First-principles data

SrAl (R-3m); PBEsol; resistivity from phonons at 300 K (in the basal plane): 29.82 μΩ cm; resistivity from phonons at 300 K (along c): 49.61 μΩ cm; electron-phonon coupling constant λ: 0.165; electrons' mean free path at 300 K: 13.09 nm
Pd5Zn2Cu (I4/mmm), on the lattice of Pd5Au2Cu; r2SCAN; resistivity from phonons at 300 K (in the basal plane): 14.77 μΩ cm; resistivity from phonons at 300 K (along c): 17.02 μΩ cm; electron-phonon coupling constant λ: 0.386; electrons' mean free path at 300 K: 7.372 nm
hexagonal SrNi₂Ge (P6₃/mmc); r2SCAN; resistivity from phonons at 300 K (in the basal plane): 7.931 μΩ cm; resistivity from phonons at 300 K (along c): 118.9 μΩ cm; electron-phonon coupling constant λ: 0.302; electrons' mean free path at 300 K: 9.717 nm
tetragonal Nb₄TiMo₃ (P4/mmm); r2SCAN; resistivity from phonons at 300 K (in the basal plane): 26.43 μΩ cm; resistivity from phonons at 300 K (along c): 48.51 μΩ cm; electron-phonon coupling constant λ: 1.185; electrons' mean free path at 300 K: 2.984 nm